Computed values

Q: What does linear response in LDA give for Sc<sub>4</sub>Te<sub>3</sub> (Cmmm)?
A: The largest Stoner factor is 0.93.